DFT results

bare GaN(10-10), ordered monolayer of the thiol C2H6S (R-SH → RS* + H*, R = ethyl, H* on a surface anion), 3.04 molecules per nm², 1 per cell / rev-vdW-DF2 / mean number of adsorbate–substrate bonds: 1 per molecule / distance from the adsorbed molecule's S to the surface Ga it is bonded to: 2.25 Å
bare monoclinic HfO2(-111), ordered monolayer of the phosphonic acid C6H2F5O3P (R-PO(OH)2 → RPO3H* + H*, R = pentafluorophenyl, H* on a surface anion), 3.44 molecules per nm², 3 per cell / rev-vdW-DF2 / mean number of adsorbate–substrate bonds: 2 per molecule / mean d(O_mol–Hf_surf): 2.21 Å